Computed values

| Formula | Symmetry | Functional | Result |
|---|---|---|---|
| Na₃Al(PO₄)₂ | C2/m, no. 12 | r2SCAN meta-GGA | shear modulus 52.3 GPa; Young's modulus 133 GPa; Poisson ratio 0.27; density 3.15 g/cm³; hydrostatic bulk modulus 93.1 GPa; universal anisotropy index 1.6 |
| Sr₇Mn₄O₁₂ | P2₁/c, no. 14 | r2SCAN+U | nearest neighbours (Mn–O) 1.87 Å; nearest neighbours (Sr–O) 2.43 Å |
| Sr₂SnSe₄ | P2₁/m, no. 11 | r2SCAN+rVV10 | mean electron mass 0.43 m_e |
| TaV₂N | C2/m, no. 12 | r2SCAN meta-GGA | colour CIELAB (L*) 80; colour CIELAB (a*) 0.00; colour CIELAB (b*) 2; colour CIELAB (C*) 2 |
| InGa₂Br₈ | C2/m, no. 12 | r2SCAN+rVV10 | distance to the next valence band of its spin 1.81 eV |
| Sr₄As₂O | I4/mmm, no. 139 | r2SCAN+rVV10 | quadrupole coupling size (O) 2.88 MHz; highest NQR line (O) 0.864 MHz |
| Zr₂Cu₄GaAl | P3̄m1, no. 164 | r2SCAN meta-GGA | colour CIELAB (L*) 77; colour CIELAB (a*) -1; colour CIELAB (b*) 1; colour CIELAB (C*) 1 |
| BaAu₂SnBi | I4̄m2, no. 119 | r2SCAN+rVV10 | field gradient Vzz (Ba) 7.59 ×10²¹ V/m²; field gradient's asymmetry (Ba) 0.00; quadrupole coupling size (Ba) 43.3 MHz; highest NQR line (Ba) 21.6 MHz; field gradient Vzz (Sn) -15.6 ×10²¹ V/m²; field gradient's asymmetry (Sn) 0.00 |
| La₂Rh₄Sn₃Ge | P4̄m2, no. 115 | r2SCAN meta-GGA | nearest neighbours (Rh–Ge) 2.58 Å; nearest neighbours (Rh–Sn) 2.58 Å; nearest neighbours (La–Sn) 3.39 Å |
| Ni3Bi2 | Ibam | r2SCAN meta-GGA | field gradient Vzz (Bi) 31.5 ×10²¹ V/m²; field gradient's asymmetry (Bi) 0.45; quadrupole coupling size (Bi) 321 MHz; highest NQR line (Bi) 52.6 MHz |
| Hf2Ru5GaSi2 | P4/mbm | r2SCAN meta-GGA | reflectance (450 nm) 49 %; reflectance (550 nm) 49 %; reflectance (633 nm) 49 %; reflectance (650 nm) 49 % |
| La₁₆Co₅Ir₃ | Cm, no. 8 | r2SCAN meta-GGA | energy of formation -0.21 eV/atom |
| La₂Pd₃AlGe₄ | P4̄m2, no. 115 | r2SCAN meta-GGA | permittivity at 633 nm (ε1) 3.5; permittivity at 633 nm (ε2) 15 |
| Na₂Ni₂CoO₆ | C2/m, no. 12 | HSE06 hybrid DFT | computed least direct gap 2.38 eV |
| NaBaUCl₆ | P3̄1c, no. 163 | r2SCAN+U | distance to the next valence band of its spin 0.00 eV |
| Sc₂In₂S | R3̄m, no. 166 | r2SCAN meta-GGA | interband ε2 (3 eV) 12; interband ε2 (5 eV) 4.6 |